| Crystal | Case | Theory | Remark | Result |
|---|---|---|---|---|
| CH₃NH₂(a) → CH₂NH₂(a) + H(a) on the Al-terminated (110) face of Al₃Ta | - | harmonic transition-state theory on r²SCAN+rVV10//rev-vdW-DF2 | the same calculation in rev-vdW-DF2 missed its lab check on barriers | log10 of the forward rate coefficient in s⁻¹ at 200 °C -3.7; log10 of the forward rate coefficient in s⁻¹ at 300 °C -0.9; log10 of the forward rate coefficient in s⁻¹ at 400 °C 1.1; log10 of the probability of reaction per surface impingement from the gas at 300 °C -7.6 |
| C substituting for one Si atom at a depth of 5.3 Å in Si-terminated ZrSi₂(021) | axes c < a < b | rev-vdW-DF2 | this method missed its lab check on pure metals | ΔEf(C_Si) vs. CH₄(g) − 2 H₂(g) and solid Si 4.27 eV |
| clean (110) facet of Mo | Mo(CO)6 adsorbed on a full inhibitor layer of ethanethiol (bound by EtSH → C2H5S* + ½ H2; 5.9 per nm²), less one molecule per cell,, 1.54 nm² periodic slab, gas held at 10 Pa | transition-state theory on r²SCAN+rVV10 | not checked against measurements; with estimated vibrations | log10 of the equilibrium fractional coverage by the intact molecule at 250 °C, ignoring reactions -10.0 |
| baddeleyite (zirconia) | F incorporated on the O sublattice (F_O), charge 0, spin 1/2, on the O site with 3 Zr at a mean 2.09 Å, about C1 symmetry, nucleus: Zr with 7 O at 2.03 to 2.29 Å, 3.95 Å from the atom with the most spin | PBEsol on HSE06 geometries | hardly checked against measurements for such a metal; the orbital term is left out, and may be large; the isotropic part lacks core polarization | ⁹¹Zr anisotropic hyperfine coupling constant b (A∥ = a + 2b) 1.25 MHz |